First-principles data

Task: estimate the r²SCAN result for a (110)-cut slab of CuHfPd (film thickness ~7 Å).
Answer: N(E) within ~0.2 eV of EF 0.608 states/eV per atom